First-principles data

With PET-OMat-S (machine-learned potential), we obtain for Ga3AlN3P (space group #156) a formation energy of -0.4 eV per atom.